Computed values

MACE-MPA-0 (machine-learned potential) run on BrIn3O4 (space group P4/mmm, No. 123) (remark: without LO-TO splitting) finished: ω_max(Γ) = 573 cm-1